{"compound": "FeCoPdAu", "space_group": "Pmmm, #47", "method": "DFT (PBEsol)", "density [g/cm³]": 12.85, "mean distance to the nearest neighbour [Å]": 2.662, "lattice constant a [Å]": 3.733, "lattice constant b [Å]": 3.797, "lattice constant c [Å]": 3.812, "mean distance from the Au site to its 12 nearest neighbours [Å]": 2.673}